Computed values

compound; symmetry; theory; result; measured
c-BN; -; r2SCAN; "volumetric mass density 3.50 g/cm3; energy above the convex hull of competing phases 72 meV atom⁻¹"; density 3.49 g/cm³ (zincblende, ceramic, sintered compact)
Gd4Te7; P-4m2; r2SCAN; "volumetric mass density 7.39 g/cm3; energy above the convex hull of competing phases 42 meV atom⁻¹; cohesive energy of the solid 4.38 eV/atom; N(EF) 0.10 per eV per atom"; -
orthorhombic intermetallic LiY₂Sn₆; Cmmm, no. 65; r2SCAN; "volumetric mass density 6.64 g/cm3; energy above the convex hull of competing phases 43 meV atom⁻¹; cohesive energy of the solid 3.72 eV/atom; N(EF) 0.26 per eV per atom"; -
rhombohedral intermetallic Mo₁₂Co₁₇; R3m, no. 160; r2SCAN; "volumetric mass density 9.13 g/cm3; energy above the convex hull of competing phases 416 meV atom⁻¹; cohesive energy of the solid 4.68 eV/atom; N(EF) 0.76 per eV per atom"; -
orthorhombic cesium lithium tantalum telluride Cs₂LiTaTe₄; Fddd, no. 70; r²SCAN+rVV10; "volumetric mass density 4.92 g/cm3; energy above the convex hull of competing phases -2 meV atom⁻¹; cohesive energy of the solid 3.67 eV/atom"; -
tetragonal cesium indium bromide Cs₂InBr₅; I4mm, no. 107; r²SCAN+rVV10; "volumetric mass density 4.04 g/cm3; energy above the convex hull of competing phases 41 meV atom⁻¹; cohesive energy of the solid 3.00 eV/atom"; -
trigonal NaGeSbTe₃; P3m1, no. 156; r2SCAN; "volumetric mass density 5.49 g/cm3; energy above the convex hull of competing phases 34 meV atom⁻¹; cohesive energy of the solid 2.74 eV/atom"; Ge0.5Na0.5Sb0.5Te1.5 (alloy, cubic, Fm-3m): density 5.64 g/cm³ (X-ray density, metastable, quenched)
orthorhombic yttrium rhodium germanide YRhGe₂; Immm, no. 71; r2SCAN; "volumetric mass density 7.44 g/cm3; energy above the convex hull of competing phases -13 meV atom⁻¹; cohesive energy of the solid 5.23 eV/atom; N(EF) 0.25 per eV per atom"; -
tetragonal zirconium tin telluride ZrSnTe; P4/nmm, no. 129; r²SCAN+rVV10; "volumetric mass density 7.71 g/cm3; energy above the convex hull of competing phases -51 meV atom⁻¹; cohesive energy of the solid 4.81 eV/atom; N(EF) 0.22 per eV per atom"; density 7.826 g/cm³ (tetragonal, calculated from X-ray cell)
Cs2Rb2O; Pbam; rev-vdW-DF2; "volumetric mass density 2.69 g/cm3; energy above the convex hull of competing phases 39 meV atom⁻¹; N(EF) 0.51 per eV per atom"; -
trigonal strontium zinc arsenide SrZn₂As₂; P3̄m1, no. 164; r2SCAN; "volumetric mass density 5.47 g/cm3; energy above the convex hull of competing phases -91 meV atom⁻¹; cohesive energy of the solid 2.91 eV/atom"; -
orthorhombic scandium aluminum carbide Sc₃AlC₄; Immm, no. 71; r2SCAN; "volumetric mass density 3.77 g/cm3; energy above the convex hull of competing phases 13 meV atom⁻¹; cohesive energy of the solid 6.33 eV/atom; N(EF) 0.22 per eV per atom"; -
cubic intermetallic Co₃Ir; Pm3̄m, no. 221; r2SCAN; "volumetric mass density 12.71 g/cm3; energy above the convex hull of competing phases 18 meV atom⁻¹; cohesive energy of the solid 5.31 eV/atom; N(EF) 0.80 per eV per atom"; -
orthorhombic titanium silicide Ti₃Si₄; Cmcm, no. 63; r2SCAN; "volumetric mass density 4.15 g/cm3; energy above the convex hull of competing phases 105 meV atom⁻¹; cohesive energy of the solid 5.26 eV/atom; N(EF) 0.48 per eV per atom"; -
hexagonal intermetallic ThPtAl; P6̄2m, no. 189; r2SCAN; "volumetric mass density 11.78 g/cm3; energy above the convex hull of competing phases -49 meV atom⁻¹; cohesive energy of the solid 6.22 eV/atom; N(EF) 0.33 per eV per atom"; -
tetragonal LuBi₂O₄Br; P4/mmm, no. 123; r²SCAN+rVV10; "volumetric mass density 9.11 g/cm3; energy above the convex hull of competing phases -59 meV atom⁻¹; cohesive energy of the solid 5.03 eV/atom"; -
monoclinic Sc₆TeSe₂; P2₁/c, no. 14; r2SCAN; "volumetric mass density 4.46 g/cm3; energy above the convex hull of competing phases 165 meV atom⁻¹; cohesive energy of the solid 4.46 eV/atom; N(EF) 0.74 per eV per atom"; -
Ti₂InN MAX phase; -; r2SCAN; "volumetric mass density 6.52 g/cm3; energy above the convex hull of competing phases -52 meV atom⁻¹; cohesive energy of the solid 5.34 eV/atom; N(EF) 0.55 per eV per atom"; density 6.54 g/cm³ (theoretical density from lattice parameters)
hexagonal intermetallic IrAl₃; P6₃/mmc, no. 194; r2SCAN; "volumetric mass density 7.43 g/cm3; energy above the convex hull of competing phases -16 meV atom⁻¹; cohesive energy of the solid 5.22 eV/atom; N(EF) 0.22 per eV per atom"; -
orthorhombic intermetallic La₃Pt₄Zn₄; Immm, no. 71; r2SCAN; "volumetric mass density 10.78 g/cm3; energy above the convex hull of competing phases -21 meV atom⁻¹; cohesive energy of the solid 4.63 eV/atom; N(EF) 0.49 per eV per atom"; -
rhombohedral yttrium tungsten oxide Y₆WO₁₂; R3̄, no. 148; r2SCAN; "volumetric mass density 5.89 g/cm3; energy above the convex hull of competing phases -9 meV atom⁻¹; cohesive energy of the solid 7.14 eV/atom"; Y6WO12 (Fm-3m): density 6000 kg/m³
CrB-type YCo; Cmcm, no. 63; r2SCAN; "volumetric mass density 5.87 g/cm3; energy above the convex hull of competing phases 17 meV atom⁻¹; cohesive energy of the solid 4.52 eV/atom; N(EF) 0.26 per eV per atom"; -
tolovkite (IrSbS); -; r²SCAN+rVV10; "volumetric mass density 10.37 g/cm3; energy above the convex hull of competing phases -119 meV atom⁻¹; cohesive energy of the solid 5.09 eV/atom"; density 10.5 g/cm³ (tolovkite, calculated from X-ray cell)
NbPt5; Cmmm; r2SCAN; "volumetric mass density 19.00 g/cm3; energy above the convex hull of competing phases 15 meV atom⁻¹; cohesive energy of the solid 6.33 eV/atom; N(EF) 0.75 per eV per atom"; -
monoclinic intermetallic Ni₃Cu₄Zn; C2/m, no. 12; r2SCAN; "volumetric mass density 9.20 g/cm3; energy above the convex hull of competing phases 39 meV atom⁻¹; cohesive energy of the solid 3.90 eV/atom; N(EF) 0.55 per eV per atom"; -
orthorhombic manganese arsenide Mn₃As; Cmcm, no. 63; r2SCAN; "volumetric mass density 6.51 g/cm3; energy above the convex hull of competing phases -2 meV atom⁻¹; cohesive energy of the solid 3.41 eV/atom; N(EF) 0.57 per eV per atom"; -
wurtzite LiBr; -; r²SCAN+rVV10; "volumetric mass density 2.94 g/cm3; energy above the convex hull of competing phases 13 meV atom⁻¹; cohesive energy of the solid 3.27 eV/atom"; "LiBr (Fm-3m): cohesive energy 3.25 eV per atom (from formation heats); LiBr (phase not stated): density 3.464 g/cm³ (298 K, cubic)"
LaPd6Sn4; P-6m2; r2SCAN; "volumetric mass density 9.68 g/cm3; energy above the convex hull of competing phases 15 meV atom⁻¹; cohesive energy of the solid 4.44 eV/atom; N(EF) 0.52 per eV per atom"; -
rhombohedral ordered In₀.₅Al₀.₅O; R3̄m, no. 166; r2SCAN; "volumetric mass density 6.16 g/cm3; energy above the convex hull of competing phases 66 meV atom⁻¹; cohesive energy of the solid 5.31 eV/atom; N(EF) 0.00 per eV per atom"; -
rhombohedral magnesium zirconium oxide MgZrO₃; R3c, no. 161; r²SCAN+rVV10; "volumetric mass density 4.76 g/cm3; energy above the convex hull of competing phases 55 meV atom⁻¹; cohesive energy of the solid 6.70 eV/atom"; -
cubic intermetallic HoRuGa₃; Pm3̄m, no. 221; r2SCAN; "volumetric mass density 9.21 g/cm3; energy above the convex hull of competing phases -3 meV atom⁻¹; N(EF) 0.32 per eV per atom"; -
monoclinic titanium tin oxide TiSn₉O₂₀; C2/m, no. 12; r2SCAN; "volumetric mass density 6.66 g/cm3; energy above the convex hull of competing phases 11 meV atom⁻¹; cohesive energy of the solid 4.99 eV/atom"; -